First-principles data

SevenNet-0 (machine-learned potential) predicts that Li6NBr3 (Fm-3m, no. 225) (under an applied pressure of 12 GPa) (remark: without LO-TO splitting) has an ω_max(Γ) of 793 cm-1.
PBE predicts that TiNbMo2 (C2/m, no. 12) has a shortest Ti–neighbor distance in the first coordination shell of 2.724 Å and a d_max from Ti to its first coordination shell of 3.207 Å.